Compound & Space group & Functional & Result \\
\hline
C3H8AgN5S3 & C2/c, #15 & r2SCAN+rVV10 & occupation n_1s per H atom 0.5; VBM-referenced center of mass of the occupied H 1s partial DOS -8.41 eV; occupation n_3p per S atom 4.4; VBM-referenced center of mass of the occupied S 3p partial DOS -2.23 eV \\
Sc$_{3}$MgPd$_{4}$ & R$\bar{3}$m, No. 166 & DFT-r2SCAN & occupation n_3d per Sc atom 1.8; centroid of the occupied Sc 3d PDOS (E$_{F}$ = 0) -2.46 eV; occupation n_4d per Pd atom 9.3; centroid of the occupied Pd 4d PDOS (E$_{F}$ = 0) -3.59 eV \\